formation of CH₂C(O)CHCCH* and H* from adsorbed CH₃C(O)CHCCH on (010)-oriented ScSi with Sc/Si surface termination (Miller indices for c < a < b) | rev-vdW-DF2 | C–H distance in the transition state, breaking bond 1.63 Å | ν‡ (magnitude of the imaginary frequency, fixed slab) 1025 cm-1 | net Bader charge of the adsorbate at the transition state -3.13 e | zero-point energy correction to the forward activation energy -0.16 eV
SiH₃CH₃ adsorbed on Si-terminated PtSi(011) (axes b < a < c) carrying 7.6 preadsorbed F per nm², lateral cell area: 1.58 nm² | r2SCAN+rVV10//rev-vdW-DF2 (remark: the same calculation in rev-vdW-DF2 missed its lab check on clean surfaces; the surface itself rearranges; the layer rearranges into a lower form than its reference; it may split as it lands; the layer has a lower arrangement that the search missed; may include a further rebuilding of the surface) | adsorption energy (negative values indicate binding) -0.57 eV
amorphous-phase As₂Se₃, reaction As-As + HCl → As-Cl + H-As of one molecule with one As-As bond, representative site, As–As bond 2.48 Å, attacked As bound to 2 Se and 1 As, leaving As bound to 2 Se and 1 As at 97° and 102° to the bond | r2SCAN+rVV10 (remark: barely checked against measurements; a learned potential made the glass; probably about 0.2 eV too low, to judge by coupled cluster on molecules; the attacked bond doesn't fully break) | energy of the activated complex relative to the free gas and the bare glass 1.14 eV | Ea (from the molecule's lowest state next to the bond) 1.35 eV
a single Nb adatom on TiN(111), with a full layer of O in the places of the next N | r2SCAN+rVV10 (remark: this method missed its lab check on barriers; an idealized termination) | adatom migration barrier for hopping in the most favourable direction 1.371 eV
the reactant complex of the gas-phase ligand exchange SiH(CH3)2(N(CH3)2) + BH3 → SiH2(CH3)(N(CH3)2) + BH2CH3, singlet | ωB97X-D3(BJ) | silicon–carbon distance for the bond that the reaction cleaves 1.85 Å | Mayer bond order for the silicon–carbon bond that undergoes cleavage in the reaction 1.17 | boron–hydrogen distance for the bond that the reaction cleaves 1.22 Å | Mayer bond order for the boron–hydrogen bond that undergoes cleavage in the reaction 0.94 | Si-H internuclear distance for the bond formed in going from reactants to products 2.87 Å | Si-H Mayer bond order (bond formed by the reaction) 0.00
wurtzite gallium nitride, Mn on the Ga site next to Zn on the Ga site, charge -1, spin 2, about Cs symmetry, nucleus: N with 1 Mn at 1.89 Å, 2 Ga at 1.91 Å and 1 Zn at 2.09 Å, 1.89 Å from the atom with the most spin | HSE06 | ¹⁴N isotropic hyperfine coupling constant -1.55 MHz | dipolar hyperfine coupling T of ¹⁴N (A∥ = A_iso + 2T) -2.11 MHz | net unpaired spin inside the atomic Voronoi polyhedron -0.080 electrons | PAW-sphere s spin population of the atom -0.004 electrons | net p-electron spin within the atom's projector augmented-wave sphere -0.079 electrons
the aqueous cleavage of the Ta-O bond of TaO(OH)2-OTaO(OH)2 (a cluster model of Ta2O5) by HO2⁻ (keeping its O-O bond), 3 further explicit waters, etchant at 1 mol/L, a path on which the metal first binds the new group | LC-ωPBE-D3(BJ)/SMD//B3LYP-D4 (remark: this method missed its lab check; the change with temperature is unreliable; the metal has fewer neighbors than in many solids, so may react far more easily than its film; the metal may hold too few waters; ωB97M-V's barriers on metals are below measured ones; forms with a further bridge, which can be much lower, were left out) | log10 of the pseudo-first-order Eyring rate constant per bond in s⁻¹ at 80 °C and 1 mol/L etchant 2.9
partially F-substituted Ge(100)-(2×1):Cl (one Cl per dimer atom, 6.3 Cl nm⁻² exchanged for F), reaction Cl(surface) + 1/2 F2(g) → F(surface) + 1/2 Cl2(g), A = 1.28 nm² per surface cell | RPBE//r2SCAN+rVV10 (remark: r2SCAN+rVV10 missed its lab check on metals) | mean energy of reaction for building up this coverage from zero -1.54 eV
SiH₄* dissociation to SiH₃* + H* on the (111) face of Si-terminated CoSi₂ carrying 3.4 acetylacetonate per nm², 1.49 nm² cell, acac: acetylacetonate | harmonic transition-state theory on r2SCAN+rVV10//rev-vdW-DF2 (remark: the same calculation in rev-vdW-DF2 missed its lab check on clean surfaces' barriers; the surface itself rearranges; the layer rearranges into a lower form than its reference; the layer has a lower arrangement that the search missed; counts from the reactant's rearranged layer; the top may be too high, as its layer is in a higher form than the reactant's) | base-10 logarithm of the forward reaction rate constant in s⁻¹ at 200 °C -12.7 | base-10 logarithm of the forward reaction rate constant in s⁻¹ at 300 °C -8.8 | base-10 logarithm of the forward reaction rate constant in s⁻¹ at 400 °C -6.0
amorphous mixed oxide of indium, gallium and zinc in the atomic proportions 2:3:1, In atom (with a share of the trapped electrons; neighbours O at 2.12, 2.19, 2.24 and 2.45 Å; nearest metal Zn at 2.67 Å; 4.18 Å from the defect) at interstitial H (charge -1; as a hydroxyl; nearest metals Ga at 2.3 Å, In at 2.8 Å, In at 2.8 Å, In at 2.9 Å and Ga at 2.9 Å) | HSE06 on r2SCAN geometries (remark: such values missed their lab check, which had only other elements; a learned potential made the glass; metals trap two of the electrons, and in HSE06 such forms are almost never as stable as charge +1; includes a lasting rearrangement of the glass; the sign means little, as η is near 1) | quadrupole coupling constant C_Q of ¹¹⁵In -286 MHz | asymmetry parameter of the nuclear quadrupole interaction 1
VAl3 (space group I4/mmm), D022 structure, in tension along [100], other stresses relaxed | r²SCAN (remark: not checked against measurements; run without spin, though a magnetic state lies lower at the highest stress; in r2SCAN an instability sets in before the peak) | critical engineering strain εc at peak tensile stress 15 %
gaseous 1,2,4,5-C6H2F4, name: 1,2,4,5-tetrafluorobenzene | binary-encounter-Bethe (BEB) theory on G0W0 levels//ωB97X-D3(BJ) (remark: not checked against measurements) | peak position of the electron-impact ionization cross section 96 eV